1. monoclinic NaAsS2 in No. 15: HSE06 hybrid DFT shortest interatomic distance d_min 2.241 Å
2. orthorhombic MgNiSi in No. 62, (110) facet, 10.1 Å thick: HSE06 hybrid DFT vacuum work function 4.27 eV
3. monoclinic Cd2ZnSSe2 in No. 6: HSE06 hybrid DFT calculated maximum bandgap in the neighbourhood of the Fermi energy 1.666 eV, calculated highest occupied to lowest unoccupied eigenvalue gap 1.666 eV
4. orthorhombic Y5Rh2Pt in No. 69, neutral Y on the Rh site (Y_Rh), 32-atom supercell, referenced to the pure elements: r2SCAN meta-GGA E_form 4.37 eV
5. tetragonal Sr5Ga2Bi in No. 140, Sn at the Ga position (Sn_Ga) (site 2 of 2), doped with 12.5% tin: HSE06 hybrid DFT near-Fermi-level density of states (DOS, window half-width ≈ 0.4 eV) 0.646 states/eV per atom
6. Ag3SeF2 in Immm: HSE06 hybrid DFT (remark: doubtful: it includes the strain energy of another functional's geometry) enthalpy of formation -0.75 eV/atom
7. monoclinic ScPdAu4 in No. 12, (010) facet, 4.3 Å thick: r2SCAN meta-GGA near-Fermi-level density of states (DOS, window half-width ≈ 0.2 eV) 0.622 states/eV per atom
8. tetragonal Fe4CoPd2Ni in No. 99, (110) facet, 9.4 Å thick: EAM (force field) E_surf 1.70 J/m2
9. trigonal Ti2N in No. 164, O at the N position (O_N), 1 out of 9: DFT (PBEsol) energy of substitution -1.57 eV
10. tetragonal TaMnIr2 in No. 123, Hf at the Ta position (Hf_Ta), 1 out of 8: DFT (PBEsol) near-Fermi-level density of states (DOS, window half-width ≈ 0.4 eV) 0.760 states/eV per atom, spin polarization ratio near the Fermi energy -31.11 %, total magnetic moment per cell 15.5 μ_B, largest single-site spin moment (m_max) 2.208 μ_B
11. Rh2O3(II), P at the O position (P_O) (site 1 of 2), 1 out of 24: r2SCAN meta-GGA calculated maximum bandgap in the neighbourhood of the Fermi energy 0.464 eV, calculated highest occupied to lowest unoccupied eigenvalue gap 0.000 eV; vs experiment: undoped Rh2O3 (I, R-3c): band gap 1.4 eV
12. rhombohedral TaNb5C3 in No. 146, neutral Nb vacancy (V_Nb) (site 2 of 3), 36-atom supercell: HSE06 hybrid DFT near-Fermi-level density of states (DOS, window half-width ≈ 0.4 eV) 0.368 states/eV per atom